Computed values

| Compound | System | Theory | Remark | Result |
|---|---|---|---|---|
| oxygen vacancy in amorphous In–Ga–Zn–O (In:Ga:Zn = 3:1:1) | model 8 (168 atoms/cell) | HSE06 + transition-state theory with r2SCAN prefactors | a learned potential made the glass; not checked against measurements | log D (base 10, D in cm²/s) for the +2 charge state at 100 °C -23.0; log D (base 10, D in cm²/s) for the +2 charge state at 200 °C -18.5; log D (base 10, D in cm²/s) for the +2 charge state at 300 °C -15.7; log D (base 10, D in cm²/s) for the +2 charge state at 400 °C -13.7 |
| oxygen vacancy, low-density amorphous InGaZnO4, 4.75 g/cc | mean over samples | HISS + transition-state theory with r2SCAN prefactors | a learned potential made the glass; not checked against measurements | log₁₀ D_eff (cm² s⁻¹) at 100 °C, accounting for trapping in charge state 0, with the Fermi level at the conduction-band minimum -36.7; log₁₀ D_eff (cm² s⁻¹) at 200 °C, accounting for trapping in charge state 0, with the Fermi level at the conduction-band minimum -29.1; log₁₀ D_eff (cm² s⁻¹) at 300 °C, accounting for trapping in charge state 0, with the Fermi level at the conduction-band minimum -24.2; log₁₀ D_eff (cm² s⁻¹) at 400 °C, accounting for trapping in charge state 0, with the Fermi level at the conduction-band minimum -20.7 |
| oxygen vacancy in amorphous In–Ga–Zn–O (In:Ga:Zn = 1:3:2) | model 2 (168 atoms/cell) | r2SCAN + transition-state theory | a learned potential made the glass; not checked against measurements | log₁₀ D_eff (cm² s⁻¹) at 100 °C, accounting for trapping in charge state 0, with the Fermi level at the conduction-band minimum -25.9; log₁₀ D_eff (cm² s⁻¹) at 200 °C, accounting for trapping in charge state 0, with the Fermi level at the conduction-band minimum -20.7; log₁₀ D_eff (cm² s⁻¹) at 300 °C, accounting for trapping in charge state 0, with the Fermi level at the conduction-band minimum -17.2; log₁₀ D_eff (cm² s⁻¹) at 400 °C, accounting for trapping in charge state 0, with the Fermi level at the conduction-band minimum -14.8 |
| an O vacancy in amorphous In-Ga-Zn oxide (In:Ga:Zn = 1:2:1) | 171-atom sample no. 2 | HSE06 + transition-state theory with r2SCAN prefactors | a learned potential made the glass; not checked against measurements; corrected for the glass's own relaxation | log D (base 10, D in cm²/s) for the +2 charge state at 100 °C -18.8; log D (base 10, D in cm²/s) for the +2 charge state at 200 °C -15.3; log D (base 10, D in cm²/s) for the +2 charge state at 300 °C -13.2; log D (base 10, D in cm²/s) for the +2 charge state at 400 °C -11.7 |